[r²SCAN] rhombohedral SrLaAsS (No. 160), under +5.4% shear between [11-20] and [0001]: strain energy per atom = 11.21 meV atom⁻¹, shear stress τ = 2.288 GPa
[GGA-PBEsol] monoclinic FePTe (No. 14): lowest zone-center optical phonon frequency (negative if imaginary) = 110.3 1/cm
[r²SCAN] orthorhombic Ta4ZrNbW2Co4 (No. 38), under biaxial strain of +1.5% in the (001) plane, other dimensions fixed: nearest-neighbor distance averaged over all atoms = 2.577 Å, shortest Nb–neighbor distance in the first coordination shell = 2.636 Å, longest Nb bond length in the first coordination shell = 3.267 Å
[GGA-PBEsol] tetragonal NaHgSbSe4 (No. 82): average volume per atom = 32 Å3/atom
[LDA+SOC] cubic LiScRhSb (No. 216): effective mass of electrons = 0.49 m_0
[HISS] rhombohedral LaNi2Ge (No. 166): average vF = 5.721 10⁵ m/s
[GGA-PBEsol] tetragonal Ti4RhCu3 (No. 99) (remark: without LO-TO splitting): ω_max(Γ) = 303 1/cm
[r²SCAN] orthorhombic YRuCu (No. 74), ε_biax = -2% in the (001) plane (remark: without LO-TO splitting): ω_max(Γ) = 266 1/cm
[r²SCAN] hexagonal Sc4SnC2Sb (No. 187): average volume per atom = 18 Å3/atom
[HSE] ScGaAl2N4 (Cmmm) (remark: without LO-TO splitting): ω_max(Γ) = 772 1/cm
[PET-OMAD-S (machine-learned potential)] antifluorite K2S: modulus of rigidity (Hill average) = 10.64 GPa, modulus of elasticity (Hill average) = 26.96 GPa, c11 = 35.65 GPa, c12 = 11.15 GPa, c44 = 9.68 GPa, Poisson's ratio (Voigt–Reuss–Hill average) = 0.267
[r²SCAN+D3(BJ)-ATM] monoclinic BaSrBiSbO6 (No. 8): average volume per atom = 15 Å3/atom
[GGA-PBEsol] NbCoSi (F-43m), +4.5% uniaxial strain along [111] (remark: without LO-TO splitting): ω_max(Γ) = 338 1/cm
[DFT-LDA] γ′-Ni3Al (Pm-3m), +2% uniaxial strain along [001]: lowest zone-center optical phonon frequency (negative if imaginary) = 214.2 1/cm
[MACE-MPA-0 (machine-learned potential)] Hf3Ru2Fe (P4/mmm): modulus of rigidity (Hill average) = 86.18 GPa, modulus of elasticity (Hill average) = 223.7 GPa, c11 = 341.2 GPa, c12 = 104.8 GPa, c13 = 109.1 GPa, c33 = 331.3 GPa
[PET-OMat-S (machine-learned potential)] tetragonal CaMg2Ag2 (No. 139), ε_biax = +1% in the (100) plane: average volume per atom = 24 Å3/atom